We ran PBEsol on trigonal In$_{2}$B$_{4}$As$_{3}$Sb$_{3}$ in P3m1 and found that its lowest optical-branch frequency at the BZ center (negative for an imaginary mode) is 27.03 1/cm.

When orthorhombic YRuIr in Imma (+1.5% isotropic strain within the (001) plane) is calculated with PBEsol, the lowest optical-branch frequency at the BZ center (negative for an imaginary mode) is 57.37 1/cm.

When orthorhombic TiZrW$_{2}$N$_{4}$ in Amm2 is calculated with PBEsol, the lowest optical-branch frequency at the BZ center (negative for an imaginary mode) is 177.8 1/cm.

We ran r2SCAN on trigonal K$_{3}$LuBi$_{2}$O$_{8}$ in P$\bar{3}$m1 and found that its lowest optical-branch frequency at the BZ center (negative for an imaginary mode) is -77.88 1/cm, its orientationally averaged electronic relative permittivity ε$_{r}$,∞ is 3.780 and its n$_{avg}$ (long-wavelength limit, mean over directions) is 1.944.

When rhombohedral SrCaPt$_{3}$Zn in R3m (+1.5% strain applied along the [1$\bar{1}$00] axis) is calculated with PBEsol, the lowest optical-branch frequency at the BZ center (negative for an imaginary mode) is 75.80 1/cm.

When tetragonal Na$_{2}$CsNbO$_{4}$ in I$\bar{4}$2m is calculated with MACE-MPA-0 (machine-learned potential), the lowest optical-branch frequency at the BZ center (negative for an imaginary mode) is 81.52 1/cm.

When Ti4NbCo in P4/mmm (+2.25% shear strain between [001] and [100]) is calculated with MACE-MPA-0 (machine-learned potential) (remark: doubtful: it relaxed to a cell whose proportions differ from the given one's by over 8%), the lowest optical-branch frequency at the BZ center (negative for an imaginary mode) is 65.55 1/cm.

We ran PBEsol on orthorhombic ordered Sn$_{0.125}$Ge$_{0.625}$Si$_{0.25}$ in Cmm2 (+4.5% (001) biaxial strain, out-of-plane dimension fixed) and found that its lowest optical-branch frequency at the BZ center (negative for an imaginary mode) is 71.29 1/cm.